Computed values

Compound; Space group; Case; Functional; Density of states within about 0.2 eV of the Fermi level [states/eV per atom]
trigonal lead silicide (PbSi3); P-3m1, #164; on the lattice of SnSi3; PBE; 0.145
Hf3TiSi4; Cmmm; -; AM05; 0.273